Simulation summary

Calculations on AsCl6KRb2 (Fm-3m, #225) with SCAN yield a computed band gap of 3.72 eV. Calculations on Co substituting for Cu in CuS2 (Pa-3) (1 in 8) with DFT-LDA yield a density of states within about 0.4 eV of the Fermi level of 0.472 states/eV per atom. Calculations on an isolated sheet of γ-gallium selenide (number of layers: 3) with PBE0@PBE yield an ionization potential of 6.03 eV. As measured, GaSe (phase not stated) has an ionisation energy of 5.4 eV. Calculations on hcp platinum (P6_3/mmc, #194) with DFT (PBE) yield a density of states within about 0.2 eV of the Fermi level of 1.967 states/eV per atom and a mean Fermi velocity of 3.613 10⁵ m/s. With PET-MAD-S 1.6+D3(BJ) (machine-learned potential), we obtain for an InNPSc(11-20) slab (R3m, #160) (film thickness 3.8 Å) a surface energy of 0.71 J/m². With DFT (PBE), we obtain for ordered Ta0.75Nb0.25 (Fm-3m, #225) a volume of 18.2 Å³ per atom. With optB88-vdW, we obtain for a CNb2Si(110) slab (P4/mmm, #123) (film thickness 7.3 Å) (remark: doubtful: it includes the strain energy of another functional's geometry) a surface energy of 0.63 J/m². With mBJ, we obtain for a Sb_Mg center in Cd2MgSe3 (P2_1, #4) (substitution level 1/4) a net spin moment of the cell of 1 μB and a largest spin moment on one atom of 0.330 μB.